Computed values

[PBE] ordered Hf0.25Zr0.25Ti0.5Si2 (space group Cm), Ta_Ti, on 1 of 4 sublattice sites: lattice constant a = 7.245 Å, lattice constant b = 7.256 Å, lattice constant c = 7.336 Å, mean distance from the doped site to its 10 nearest neighbours = 2.710 Å, change in volume per atom = 0.491 %
[PBEsol] ordered Sc0.5In0.5N (space group R-3m): lattice constant a = 3.252 Å, lattice constant c = 15.57 Å, density = 6.561 g/cm³, mean distance to the nearest neighbour = 2.264 Å, shortest distance between two atoms = 2.245 Å